## Mo10Ru15Ir14Zn21 (C2/m), (001) surface
DFT-r2SCAN results
remark: on the second side of (001), nearest to Ru
EFS(CH4 dissociation, adjacent fragments, r²SCAN): 0.32 eV

## YbCoGe2 (Cmcm), (110) surface
DFT-r2SCAN results
remark: on (110), nearest to Ge and Yb
EFS(CH4 dissociation, adjacent fragments, r²SCAN): 0.82 eV

## LaIrIn (P-62m), (10-10) surface
DFT-r2SCAN results
remark: on (10−10), nearest to In and Ir
EFS(CH4 dissociation, adjacent fragments, r²SCAN): -0.21 eV

## CaHf31C16N16 (R3m), (10-11) surface
DFT-r2SCAN results
remark: on the CaHf7C4N4 side of (10−11), C next to Hf, H to C
EFS(CH4 dissociation, adjacent fragments, r²SCAN): 0.04 eV

## TiIr4Zn3 (Im-3m), (110) surface
DFT-r2SCAN results
remark: on the TiIr2Zn side of (110), next to Ir and Ti
EFS(CH4 dissociation, adjacent fragments, r²SCAN): -0.64 eV

## SrO (P63/mmc), (11-216) surface
DFT-r2SCAN results
remark: on (1 1 −2 16), C next to Sr, H to O
EFS(CH4 dissociation, adjacent fragments, r²SCAN): -0.02 eV

## Hf2Nb3Al2Si2 (Pnma), (101) surface
DFT-r2SCAN results
remark: on (101), C next to Hf and Nb, H to Al and Nb
EFS(CH4 dissociation, adjacent fragments, r²SCAN): -0.82 eV

## YTcN2 (Pnma), (103) surface
DFT-r2SCAN results
remark: on (103), C next to Tc, H to Tc and Y
EFS(CH4 dissociation, adjacent fragments, r²SCAN): -0.61 eV

## MnRuRh2GaSi (P3m1), (0001) surface
DFT-r2SCAN results
remark: on the Rh side of (0001), next to Rh
EFS(CH4 dissociation, adjacent fragments, r²SCAN): 0.90 eV

## NaW5ReAsTe7 (P1), (001) surface
DFT-r2SCAN results
remark: on the Na side of (001), C next to Re, H to As and Re
EFS(CH4 dissociation, adjacent fragments, r²SCAN): 0.70 eV

## cation-ordered orthorhombic ZnTiN2, (100) surface
DFT-r2SCAN results
remark: on (100), C next to Ti, H to N
EFS(CH4 dissociation, adjacent fragments, r²SCAN): -0.82 eV

## Th3Pt3Sb4 (I-43d), (110) surface
DFT-r2SCAN results
remark: on (110), C next to Th, H to Pt and Th
EFS(CH4 dissociation, adjacent fragments, r²SCAN): 0.21 eV

## Sr2Ge (Fm-3m), (110) surface
DFT-r2SCAN results
remark: on (110), C next to Sr, H to Ge
EFS(CH4 dissociation, adjacent fragments, r²SCAN): 0.39 eV

## Co18Ni14IrCu11 (R3m), (0001) surface
DFT-r2SCAN results
remark: on the first side of (0001), next to Cu
EFS(CH4 dissociation, adjacent fragments, r²SCAN): 0.79 eV

## Pt2Be2Zn (P4/mbm), (210) surface
DFT-r2SCAN results
remark: on (210), C next to Be, H to Pt
EFS(CH4 dissociation, adjacent fragments, r²SCAN): 0.02 eV

## Na2ZnSiO4 (Pc), (010) surface
DFT-r2SCAN results
remark: on (010), C next to Zn, H to O
EFS(CH4 dissociation, adjacent fragments, r²SCAN): 0.35 eV